Simulation summary

When the (010) ZrPd2Si2 surface [Cmc21] (d_slab = 11.2 Å) is calculated with GAM, the mean density of states in a window of roughly ±0.2 eV centred on EF is 0.494 states/eV per atom. When Au4InSnSb2 [I4/mmm] is calculated with DFT (r2SCAN) (remark: doubtful), the mean density of states in a window of roughly ±0.2 eV centred on EF is 0.476 states/eV per atom.